First-principles data

monoclinic Ag1 Ge2 H6 K1 in Pm, No. 6 by r2SCAN+rVV10 → ΔHf 0.08 eV/atom